- palladium monosilicide [F-43m, #216]: r2SCAN meta-GGA formation energy 0.00 eV/atom [experiment: PdSi (Pnma): formation enthalpy -0.28 eV/atom]
- HfVSnS₆ [P3m1, #156], in the ferromagnetic phase: DFT-LDA (remark: doubtful: it includes the strain energy of another functional's geometry) formation energy -1.16 eV/atom
- In₂Al₂PSb₃ [P-4m2, #115]: GGA-PBEsol formation energy -0.10 eV/atom
- CaZn₂O₃ [I-4m2, #119]: GGA-PBEsol formation energy -1.91 eV/atom
- ReVS4 [R3m]: rev-vdW-DF2 formation energy -0.75 eV/atom
- Mn₅Pd [P-62m, #189]: SevenNet-l3i5 (machine-learned potential) formation energy 0.07 eV/atom
- Pt₃Ni₂GeSi₄ [Amm2, #38]: r2SCAN meta-GGA formation energy -0.30 eV/atom
- NbMo3CN3 [P3m1]: GGA-PBEsol formation energy -0.62 eV/atom
- LiNbRhIn [F-43m, #216]: GGA-PBEsol formation energy -0.39 eV/atom
- PbHg4Te5 [I-4m2]: PET-OMat-S (machine-learned potential) formation energy -0.16 eV/atom
- Co2FeAl4 [I4mm]: r2SCAN+rVV10 (remark: doubtful: it includes the strain energy of another functional's geometry) formation energy -0.23 eV/atom
- GeTa4C4Sn [I-4]: DFT-LDA (remark: doubtful: it includes the strain energy of another functional's geometry) formation energy 0.46 eV/atom
- Ba₂AlSnP [P2₁/m, #11]: SevenNet-0 (machine-learned potential) formation energy -0.83 eV/atom
- Ba₂ZrO₂Se₂ [I4/mmm, #139]: SevenNet-0 (machine-learned potential) formation energy -2.47 eV/atom
- GeSn₁₀C₃ [R3m, #160]: rev-vdW-DF2 formation energy 0.52 eV/atom
- TaPdCuIn [F-43m, #216]: MS-PBEl formation energy -0.11 eV/atom
- Cd₂TlAlCl₄ [Cm, #8]: SCAN+rVV10 (remark: doubtful: it includes the strain energy of another functional's geometry) formation energy -1.09 eV/atom
- Mg₃LaSc₂ [P4/mmm, #123]: SevenNet-l3i5 (machine-learned potential) (remark: doubtful: it relaxed to a cell whose proportions differ from the given one's by over 8%) formation energy -0.07 eV/atom
- B6P5Sb [Cm]: GGA-PBEsol formation energy -0.22 eV/atom
- FePtPdCo [I-4m2, #119]: DFT-LDA (remark: doubtful: it includes the strain energy of another functional's geometry) formation energy -0.05 eV/atom
- PtAgBr6 [C2/m]: r2SCAN+rVV10 (remark: doubtful: it includes the strain energy of another functional's geometry) formation energy -0.52 eV/atom
- Mg₆SnO₈ [Fm-3m, #225]: MS0 (remark: doubtful: it includes the strain energy of another functional's geometry) formation energy -2.65 eV/atom
- Mn₂Pb [P-62m, #189]: GGA-PBEsol formation energy 0.62 eV/atom
- Zr2FeNi9 [P4/mmm]: GGA-PBEsol formation energy -0.32 eV/atom
- Ru₂Co₅Ni [I4/mmm, #139]: DFT-LDA formation energy 0.13 eV/atom
- Tl₃Bi₃Te₅Se [Cm, #8]: r2SCAN meta-GGA formation energy -0.36 eV/atom
- Y₄BiS₃ [I4/mmm, #139]: r2SCAN+SOC formation energy -1.88 eV/atom
- BaPbHf₂O₆ [Pmm2, #25]: DFT-LDA (remark: doubtful: it includes the strain energy of another functional's geometry) formation energy -3.26 eV/atom
- LaAuSe [P4/nmm, #129]: MS0 (remark: doubtful: it includes the strain energy of another functional's geometry) formation energy -1.19 eV/atom
- MnFe2Pt2Co5 [P4mm]: PET-OMat-S (machine-learned potential) formation energy -0.04 eV/atom
- Ba₃CaTa₄Ir₄ [I4mm, #107]: r2SCAN meta-GGA formation energy -0.41 eV/atom
- La₂PdHgSb₂O₂ [P-4m2, #115]: MS-PBEl (remark: doubtful: it includes the strain energy of another functional's geometry) formation energy -1.75 eV/atom